According to EAM (force field), Zr2TiAl (Fm-3m, no. 225) (remark: without LO-TO splitting) has a highest Γ-point phonon frequency of 228 cm-1.
At the hybrid DFT (HSE06) level, MgPtO3 (Cmcm) shows a conduction-band effective mass of 1.07 m0.
At the PET-OMat-S (machine-learned potential) level, LiScC (F-43m) shows a compression modulus of 115 GPa.
At the DFT-LDA level, Ca4BiTe2Br (I4/mmm, no. 139) (1 GPa) shows an average volume per atom of 29.0 Å³/atom.
At the MS0 level, Sn2CSi (C2, no. 5) shows an average volume per atom of 20.1 Å³/atom.
According to hybrid DFT (HSE06), WV2SiC4 (P3m1) has a compression modulus of 238 GPa.
According to DFT (PBEsol), ScInS2 (R-3m) has a lowest zone-center optical phonon frequency (negative if imaginary) of 51.47 cm-1.
At the DFT (PBEsol) level, ScPtAg (I4mm) shows a ⟨ρλ⟩ (orientational average) of 12.79 10⁻¹⁶ Ω m², an in-plane ρλ product of 14.02 10⁻¹⁶ Ω m², a ρλ figure of merit for c-axis transport of 10.90 10⁻¹⁶ Ω m² and a ν_VRH of 0.365.
At the SevenNet-l3i5 (machine-learned potential) level, MnIn2S2Se2 (P1) shows a Voigt–Reuss–Hill shear modulus of 13.04 GPa, a Young's modulus (Voigt–Reuss–Hill average) of 33.78 GPa, a ν_VRH of 0.295, a longitudinal wave velocity of the polycrystalline aggregate of 3.197 km/s, a polycrystalline transverse sound velocity of 1.723 km/s and an elastic-constant Debye temperature T_D of 190.0 K.
According to sX-LDA, Zn2Sc3InO8 (R-3m, no. 166) (with the lattice vectors of Zn2Al3InO8) has a computed energy band gap of 5.12 eV.
According to DFT-LDA, SrMgTl2Cl6 (R-3, no. 148) has a formation energy from the elements of -1.83 eV/atom.
According to DFT (PBEsol), BaZnGa (P-6m2, no. 187) has a formation energy from the elements of -0.30 eV/atom.
According to r²SCAN+rVV10, Hf2SnS6 (C2/m) has a conduction-band effective mass of 0.55 m0.
According to rev-vdW-DF2, In3GaS3Se3 (R3, no. 146) (-3% isotropic strain within the (0001) plane) has a computed energy band gap of 0.00 eV.
According to PET-OMat-S (machine-learned potential), Ag2Cu3 (C2/m) has an average volume per atom of 14.4 Å³/atom.
At the DFT (r2SCAN) level, LaSc5O9 (Cm, no. 8) (uniaxial strain ∥ [010]: -0.8%) shows an E_strain of 0.538 meV/atom and a uniaxial stress (+ tensile, − compressive) of -1.804 GPa.
According to GLLB-SC, MgTiRhTl (F-43m, no. 216) (remark: doubtful) has a reciprocal of the direction-averaged inverse hole effective mass of 1.116 m0.
At the DFT (r2SCAN) level, YIn3GaN5 (R3m, no. 160) shows a reciprocal of the direction-averaged inverse hole effective mass of 0.480 m0.
At the hybrid DFT (HSE06) level, Al8P5Sb3 (Pm, no. 6) (+1.5% isotropic strain within the (010) plane) shows a lowest zone-center optical phonon frequency (negative if imaginary) of 52.00 cm-1.
According to optB88-vdW, L12 TaRh3 (remark: without LO-TO splitting) has a highest Γ-point phonon frequency of 220 cm-1.
According to hybrid DFT (HSE06), La2Ag5PtAl4 (Cmmm) has a formation energy from the elements of -0.45 eV/atom.
According to PET-OMat-S (machine-learned potential), MgZrRhCu (F-43m) has a compression modulus of 118 GPa.
At the DFT (r2SCAN) level, MgSiSe3 (R-3, no. 148) shows a computed energy band gap of 1.12 eV.
At the SG4 level, ZnCd3Hg2Se4Te2 (Cm) (remark: doubtful: it includes the strain energy of another functional's geometry) shows a mixing energy relative to Cd2HgSe2Te and Zn2HgSe2Te in the P3m1 structure of 6.691 meV/atom.